First-principles data

r2SCAN predicts that fcc-Ir(111)/rs-TaN(111)/fcc-Ir(111) with an Ta-terminated, 15-atomic-layer TaN film (films in order from the bottom, supercell of 4/3/4 surface cells, strained ≤ 0.7% to match, close-packed rows of each film at 30° then 30° to those of the film below, no misorientation between the two leads) (remark: an idealized interface; a lower structure may exist) has an interlayer spacing (between the TaN and the upper Ir) of 2.22 Å, a shortest N-Ir distance (between the TaN and the upper Ir) of 3.57 Å and a shortest Ta-Ir distance (between the TaN and the upper Ir) of 2.47 Å.
r2SCAN gives the hcp/hcp Re/Ru (0001) heterointerface (layers bottom-up, max. strain 1%, close-packed directions parallel) (remark: an idealized interface) an interlayer spacing (between the lower Re and the upper Ru) of 2.13 Å and a shortest Re-Ru distance (between the lower Re and the upper Ru) of 2.65 Å.
r2SCAN predicts that the hcp Ru(0001) / 7 atomic planes of bcc Mo(110) / hcp Ru(0001) junction (stacking sequence from the bottom, 15:14:15 surface-cell match, coherency strain at most 1.8%, relative azimuthal rotation of close-packed rows between neighbours 11° then 11°) (remark: an idealized interface) has an interlayer spacing (between the Mo and the upper Ru) of 2.28 Å and a shortest Mo-Ru distance (between the Mo and the upper Ru) of 2.45 Å.
r2SCAN gives the hcp Ru(0001) / 4 atomic planes of CsCl-type RuAl(110) / hcp Ru(0001) junction (ordered bottom → top, 15:8:15 lateral supercell, strained ≤2.6%, close-packed directions in parallel) (remark: an idealized interface) an interlayer spacing (between the lower Ru and the RuAl) of 2.23 Å, a shortest Ru-Al distance (between the lower Ru and the RuAl) of 2.62 Å and a shortest Ru-Ru distance (between the lower Ru and the RuAl) of 2.55 Å.
r2SCAN predicts that the Al-terminated θ-CuAl2(110) / 3 atomic planes of Ta-terminated rock-salt TaN(111) / Al-terminated θ-CuAl2(110) junction (stacking sequence from the bottom, 3:7:3 surface-cell match, coherency strain at most 2.1%, relative azimuthal rotation of close-packed rows between neighbours 17° then 17°) (remark: an idealized interface; a layer is distorted or partly rebuilt) has an interlayer spacing (between the TaN and the upper CuAl2) of 2.07 Å, a shortest N-Al distance (between the TaN and the upper CuAl2) of 3.37 Å, a shortest N-Cu distance (between the TaN and the upper CuAl2) of 3.21 Å, a shortest Ta-Al distance (between the TaN and the upper CuAl2) of 2.61 Å and a shortest Ta-Cu distance (between the TaN and the upper CuAl2) of 2.63 Å.
r2SCAN predicts that the bcc Mo(110) / Si-terminated fluorite NiSi2(111) junction (sequence from the lowest layer up, 15:8 near-coincidence of surface cells, strains within 1.7%, 5° rotation between one crystal's close-packed rows and the next's) (remark: an idealized interface) has an interlayer spacing (between the lower Mo and the upper NiSi2) of 2.05 Å, a shortest Mo-Si distance (between the lower Mo and the upper NiSi2) of 2.40 Å and a shortest Mo-Ni distance (between the lower Mo and the upper NiSi2) of 2.83 Å.
r2SCAN gives the bcc W(110) / 3 atomic planes of N-terminated rock-salt TiN(111) / fcc Cu(111) junction (listed from the bottom up, matched at 10:9:12 surface cells, strained by up to 2.2%, each crystal's close-packed rows turned from the last one's by 0° then 29°) (remark: an idealized interface) an interlayer spacing (between the TiN and the upper Cu) of 1.78 Å, a shortest N-Cu distance (between the TiN and the upper Cu) of 1.95 Å and a shortest Ti-Cu distance (between the TiN and the upper Cu) of 2.82 Å.
r2SCAN gives the Ta-terminated rock-salt TaN(111) / bcc W(110) junction (sequence from the lowest layer up, 5:6 near-coincidence of surface cells, strains within 1%, 19° rotation between one crystal's close-packed rows and the next's) (remark: an idealized interface) an interlayer spacing (between the lower TaN and the upper W) of 2.40 Å, a shortest N-W distance (between the lower TaN and the upper W) of 3.78 Å and a shortest Ta-W distance (between the lower TaN and the upper W) of 2.64 Å.
r²SCAN+rVV10 predicts that the C54 TiSi2(001) / one sheet of h-BN / C54 TiSi2(001) junction (listed from the bottom up, matched at 1:4:1 surface cells, strained by up to 2.8%, each crystal's close-packed rows turned from the last one's by 29° then 29°, with a the shortest axis and c the longest, taking the sheet's zigzag rows) (remark: an idealized interface) has an interlayer spacing (between the lower TiSi2 and the h-BN) of 2.98 Å, a shortest Si-B distance (between the lower TiSi2 and the h-BN) of 3.06 Å, a shortest Si-N distance (between the lower TiSi2 and the h-BN) of 3.33 Å, a shortest Ti-B distance (between the lower TiSi2 and the h-BN) of 3.22 Å and a shortest Ti-N distance (between the lower TiSi2 and the h-BN) of 2.63 Å.
r2SCAN gives the bcc Mo(110) / 1 atomic plane of hcp Ti(0001) / bcc Mo(110) junction (ordered bottom → top, 15:14:15 lateral supercell, strained ≤0.9%, close-packed directions in parallel) (remark: an idealized interface; a layer is distorted or partly rebuilt) an interlayer spacing (between the lower Mo and the Ti) of 2.24 Å and a shortest Mo-Ti distance (between the lower Mo and the Ti) of 2.66 Å.
r2SCAN predicts that the fcc Ir(111) / 1 atomic plane of bcc W(110) / fcc Ir(111) junction (written from the bottom layer up, lattice-matched with 15:14:15 surface cells, strains up to 1.8%, close-packed rows misoriented by 11° at the lower interface and 11° at the upper, upper lead a twin of the lower) (remark: an idealized interface; a layer is distorted or partly rebuilt) has an interlayer spacing (between the lower Ir and the W) of 2.18 Å and a shortest Ir-W distance (between the lower Ir and the W) of 2.67 Å.
r2SCAN predicts that the bcc W(110) / 7 atomic planes of N-terminated rock-salt TiN(111) / bcc W(110) junction (listed from the bottom up, matched at 10:9:10 surface cells, strained by up to 1.3%, close-packed rows parallel) (remark: an idealized interface) has an interlayer spacing (between the lower W and the TiN) of 1.25 Å, a shortest W-N distance (between the lower W and the TiN) of 2.07 Å and a shortest W-Ti distance (between the lower W and the TiN) of 2.92 Å.
r2SCAN predicts that the fcc Rh(111) / 4 atomic planes of fcc Ir(111) / fcc Rh(111) junction (listed from the bottom up, strained by up to 0.8%, close-packed rows parallel, the two leads aligned) (remark: an idealized interface; a lower structure may exist) has an interlayer spacing (between the lower Rh and the Ir) of 2.21 Å and a shortest Rh-Ir distance (between the lower Rh and the Ir) of 2.70 Å.
r²SCAN+rVV10 gives the fcc Ir(111) / one sheet of h-BN / fcc Ir(111) junction (listed from the bottom up, matched at 13:16:13 surface cells, strained by up to 1.2%, each crystal's close-packed rows turned from the last one's by 14° then 14°, the two leads twinned, taking the sheet's zigzag rows) (remark: an idealized interface) an interlayer spacing (between the h-BN and the upper Ir) of 3.26 Å, a shortest B-Ir distance (between the h-BN and the upper Ir) of 3.23 Å and a shortest N-Ir distance (between the h-BN and the upper Ir) of 3.05 Å.
r2SCAN gives the fcc Cu(111) / 4 atomic planes of bcc Ta(110) / hcp Ru(0001) junction (listed from the bottom up, matched at 25:18:22 surface cells, strained by up to 1.4%, each crystal's close-packed rows turned from the last one's by 10° then 5°) (remark: an idealized interface) an interlayer spacing (between the lower Cu and the Ta) of 2.31 Å and a shortest Cu-Ta distance (between the lower Cu and the Ta) of 2.52 Å.
r2SCAN predicts that the bcc Mo(110) / 9 atomic planes of O-terminated monoclinic MoO2(010) / bcc Mo(110) junction (stacking sequence from the bottom, 12:3:12 surface-cell match, coherency strain at most 2.8%, relative azimuthal rotation of close-packed rows between neighbours 12° then 12°) (remark: an idealized interface; a layer is distorted or partly rebuilt; a lower structure may exist) has an interlayer spacing (between the MoO2 and the upper Mo) of 1.37 Å, a shortest O-Mo distance (between the MoO2 and the upper Mo) of 2.05 Å and a shortest Mo-Mo distance (between the MoO2 and the upper Mo) of 2.62 Å.